Compound	Space group	System	Method	Remark	Result
Sr2DyMoO6 (strontium dysprosium molybdenum oxide)	P2_1/c, monoclinic	-	hybrid DFT (HSE06)	4f moments left out; the magnetic order is undecided	net spin moment 0.10 μB/atom
Pt8Ga2As (platinum gallium arsenide)	P4/mmm, tetragonal	(001)-oriented surface	DFT (r2SCAN)	-	work function φ 5.40 eV
Ag6VF12 (silver vanadium fluoride)	R-3, rhombohedral	-	r2SCAN, with independent particles	-	film extinction coefficient at 248 nm 0.47; refractive index n of the film at 248 nm 1.67
In2ZrSe3 (indium zirconium selenide)	P2_1/m, monoclinic	-	r2SCAN+rVV10	-	shear modulus 12 GPa; tensile modulus 30 GPa
BaLa2O4 (barium lanthanum oxide)	Cmce, orthorhombic	-	r2SCAN with the gap of HSE06, with independent particles	-	film extinction coefficient at 193 nm 0.71; refractive index n of the film at 193 nm 2.52
AgCuZnSnSe4	I-4, tetragonal	-	Boltzmann equation in r2SCAN	-	relative coherence contribution to the lattice thermal conductivity at 300 K (BTE, r2SCAN) 4.97 %; anisotropy factor κ_lat(max)/κ_lat(min) at T = 300 K from the BTE with the r2SCAN meta-GGA 1.02; lowest principal lattice thermal conductivity at 300 K from the phonon Boltzmann equation with r2SCAN force constants 2.14 W m-1 K-1; average phonon broadening relative to mode frequency at 300 K from the BTE with the r2SCAN functional 4.78 %; κ_l,avg at T = 300 K (r²SCAN) 2.2 W m-1 K-1
Sc4Ga4O11 (scandium gallium oxide)	P1, triclinic	-	DFT (r2SCAN)	-	κ_L along a at 300 K (BTE, r2SCAN) 2.84 W m-1 K-1; κ_lat,b (300 K, BTE, r2SCAN) 2.99 W m-1 K-1; lattice contribution to the c-axis thermal conductivity at 300 K from Boltzmann transport theory at the r2SCAN level 2.69 W m-1 K-1; mean free path above which phonons carry half of the heat at 300 K (Boltzmann transport, r²SCAN) 17.6 nm; isotropic average of the lattice thermal conductivity tensor at 300 K without isotopic disorder (phonon Boltzmann equation, r2SCAN meta-GGA) 2.85 W m-1 K-1; 4-phonon to total scattering rate ratio for heat-carrying modes (phonon BTE, r2SCAN, 300 K) 10.9 %
Tl2MgCl4 (thallium magnesium chloride)	Cmce, orthorhombic	-	DFT (r2SCAN)	-	ΔE_f -1.61 eV per atom
Cu2InBS4	I-4, tetragonal	-	B3LYP	-	mean atomic volume 18.6 Å³/atom
BiInSe3 (bismuth indium selenide)	R3m, rhombohedral	-	derived from AMSET without the carriers' screening of phonons (r2SCAN's bands fitted to HSE06's, with spin-orbit coupling), and from the phonons' Boltzmann equation (r2SCAN+rVV10)	-	ZT_max (p-type, T = 600 K, κ_ph scaled from 300 K) 0.374
LiGe3SbTe5	R3m	temperature: 600, doping: 19	DFT (r2SCAN)	-	N_v*K* for 10¹⁹ electrons/cm³ at T = 600 K 0.9; best-to-worst-axis S²σ ratio at 600 K, at the electron concentration that maximises the best-axis S²σ 2.9; complexity factor at 600 K under 10¹⁹ cm⁻³ hole doping 2.5; p-type power factor anisotropy at 600 K (best-axis peak over worst-axis value at the same doping) 1.8; two-signed Seebeck coefficient at 600 K 0.0 μV/K
intermetallic Ti3MoNi	R3m, rhombohedral	-	r2SCAN, from the optical spectrum	-	free-carrier plasma energy 2.71 eV
intermetallic Ca2GaSn	Amm2, orthorhombic	-	DFT (r2SCAN)	-	mean atomic volume 28.3 Å³/atom
SrZn2Ge2 (strontium zinc germanide)	I4/mmm, tetragonal	(114)-oriented surface	DFT (r2SCAN)	-	work function φ 3.68 eV
NiTi2O2(PO4)2	P2_1/c, monoclinic	-	r2SCAN+U	-	ω_max(Γ) without LO-TO splitting 1146 cm-1
B2 RhAl	Pm-3m, cubic	-	G₀W₀@r2SCAN	-	G0W0 quasiparticle lifetime of electrons 2 eV above the Fermi level 5.4 fs; electron λ_inel (2 eV, G₀W₀) 6.0 nm; electron λ_inel (5 eV, G₀W₀) 2.9 nm; hot-hole lifetime at 2 eV (G0W0) 12.7 fs; hole IMFP at 2 eV (G0W0) 6.8 nm
La2Ni4CuSb3 (lanthanum nickel copper antimonide)	P-4m2, tetragonal	-	r2SCAN, for the best-conducting or the mean polarisation	above a zero of ε1 at 1.17 eV that is too damped to count	lowest plasmon energy ħω_p (highest-conductivity or averaged polarization) 13.85 eV
HfNbC2 (hafnium niobium carbide)	R-3m, rhombohedral	-	the Boltzmann equation for a metal (r2SCAN, scaled by Ziman's formula, with PBEsol's spin-orbit correction)	-	phonon contribution to the resistivity at 77 K from Ziman's formula with the r2SCAN functional and any spin-orbit coupling (SOC) correction 2.20 μΩ·cm
intermetallic Mg2Mn3Al	P6_3/mmc, hexagonal	-	DFT (r2SCAN)	-	D_calc 3.86 g/cm^3; ΔE vs. competing phases 74 meV per atom; cohesive energy (E_coh) 2.83 eV per atom; D(E_F) 0.67 per eV per atom
half-Heusler ThPtSn	-	temperature: 600, carriers: holes, doping: 19	DFT (r2SCAN)	-	AMSET p-type PF_best/PF_worst at 600 K and the optimal doping for the best axis 1.0; dimensionless figure of merit at 600 K, optimized over hole concentration, for an assumed phonon thermal conductivity 3.08; valence-band deformation potential 1.6 eV; electronic relative permittivity ε_el provided to AMSET 21.9; total (electronic + ionic) dielectric constant passed to AMSET 24.4; effective polar-optical-phonon (POP) energy 15 meV
orthorhombic LaScO3	-	wavelength: 589	HSE06 with independent particles	-	absorption coefficient α at λ = 589 nm from the HSE06 band structure 0 per μm; ε_∞ (HSE06-IPA) 4.05; HSE06 Abbe number 42.8
AgAlTe2	I-42d	-	HSEsol	-	ε_inf 7.31; frequency of the lowest Γ-point optical mode 35 cm-1; highest optical phonon frequency for q → 0 including the nonanalytic term 339 cm-1
ZrW2O8	C2/c	-	DFT (r2SCAN)	-	m*_DOS,e 4.29 m_e; DOS effective mass m_d* for holes 6.64 m_e; closest approach in energy of the next band to the lowest conduction band in the vicinity of the CBM 0.00 eV; electron effective mass in the lightest direction 1.62 m_e; heaviest principal electron mass 3.64 m_e; energy separation between the CBM and the opposite-spin conduction band edge 0.00 eV
Ba5(BO3)3(CN)	C222_1, orthorhombic	-	hybrid DFT (HSE06)	-	calculated VBM–CBM gap 5.07 eV